| compound | symmetry | theory | volume [Å³ per atom] |
|---|---|---|---|
| Ta6Cd3Ag | Amm2 | PET-OMAD-S (machine-learned potential) | 18.2 |